First-principles data

ReRh2Pt2 in I4/mmm / r²SCAN / DOS at EF: 0.96 per eV per atom
LaY3Mg in C2/m / r²SCAN / DOS at EF: 0.85 per eV per atom
Ga4Bi3As in P-43m / r2SCAN+rVV10 / DOS at EF: 0.033 per eV per atom
Pd4Pt2In in C2/m / r²SCAN / DOS at EF: 0.81 per eV per atom
MgRhZn2 in P4/mmm / r²SCAN / DOS at EF: 0.45 per eV per atom
Pd5Cu4In in P4/mmm / r²SCAN / DOS at EF: 0.25 per eV per atom
Y2Ni2Ag in P4/mbm / r²SCAN / DOS at EF: 0.69 per eV per atom
Na4LiCe3S8 in R-3m / r²SCAN / DOS at EF: 0.86 per eV per atom
EuSn2Br6 in R-3m / r2SCAN+rVV10 / DOS at EF: 0.19 per eV per atom
Y5Ir4Cu in P4/mmm / r²SCAN / DOS at EF: 0.34 per eV per atom
AlCrRhO6 in P42nm / r²SCAN / DOS at EF: 0.26 per eV per atom
Zr4FeN2 in Cmcm / r²SCAN / DOS at EF: 0.42 per eV per atom
Ti2Fe3Sn in P63/mmc / r²SCAN / DOS at EF: 0.46 per eV per atom
ordered Hf2.5Ti0.5In in I4/mmm / r²SCAN / DOS at EF: 0.81 per eV per atom
BaYbPBr in R3m / r2SCAN+rVV10 / DOS at EF: 0.79 per eV per atom
VMn3P4 in Pm / r²SCAN / DOS at EF: 0.42 per eV per atom
Ta4W3 in R-3m / r²SCAN / DOS at EF: 0.83 per eV per atom
Ag2AuV3S6 in P-62m / r²SCAN / DOS at EF: 0.063 per eV per atom
PdAuZn4 in C2/m / r²SCAN / DOS at EF: 0.25 per eV per atom
YNi9Cu2 in P4/mbm / r²SCAN / DOS at EF: 0.56 per eV per atom
EuPd(IO3)4 in P1 / r²SCAN / DOS at EF: 0.41 per eV per atom
Y2HfAlN in P4/mmm / r²SCAN / DOS at EF: 0.67 per eV per atom
TiV14W in Cmmm / r²SCAN / DOS at EF: 1.38 per eV per atom
YPd2Pt3 in P6/mmm / r²SCAN / DOS at EF: 0.76 per eV per atom